First-principles data

Task: estimate the r²SCAN result for La2Ga3Al3 in Pm.
Answer: interband ε2 (0.5 eV) 37, interband ε2 (0.75 eV) 37, interband ε2 (1 eV) 38, interband ε2 (1.25 eV) 39, interband ε2 (1.5 eV) 42 and interband ε2 (2 eV) 28